Simulation summary

| compound | symmetry | case | method | remark | result |
|---|---|---|---|---|---|
| ScInTeS5 | #1 | - | DFT (PBEsol) | - | E_form -0.64 eV atom⁻¹ |
| RbCdCO3F | #187 | - | r2SCAN+D3(BJ) | - | conduction-band effective mass 0.43 mₑ |
| C2H7N3O2 | #2 | at 2 GPa | r2SCAN+D3(BJ) | - | softest optical mode frequency at q = 0 (negative if unstable) 85.62 cm^-1 |
| In2BiS4 | #74 | - | r2SCAN meta-GGA | - | theoretical VBM–CBM gap 0.00 eV |
| nitrogen | #63 | at 4.5 GPa | vdW-DF3-opt1 | - | directionally averaged hole effective mass (harmonic mean) 3.051 mₑ |
| PtCo2PdNi4 | Pmmm | +0.5% uniaxial strain along [100] | MS-PBEl | doubtful: the cells may be in different spin or electronic states, so their differences needn't come from the stated change | total magnetic moment per atom 0.96 μB per atom |
| CsInI3 | #148 | -1.5% equibiaxial strain in (0001) | CHGNet 0.3.0 (machine-learned potential) | - | V/N 51.4 Å³ per atom |
| CaHgGa6 | #123 | at 5 GPa | DFT (PBEsol) | - | N(E) within ~0.2 eV of EF 0.248 states/eV per atom |
| CdZn3Se3Te | R3m | - | DFT-LDA | - | theoretical VBM–CBM gap 0.59 eV |
| NbW3S7Te | #156 | - | GFN1-xTB (tight binding) | - | bulk modulus K 65 GPa |
| MnBAsO | #26 | at 3 GPa | PBEsol+U | - | total magnetic moment per atom 0.00 μB per atom |
| zirconium triselenide | - | ultrathin sheet, both in-plane lattice constants changed by +4.8% | r2SCAN meta-GGA | - | strain-induced change in total energy 37.45 meV per atom; average in-plane stress (tensile positive) 4.409 N/m |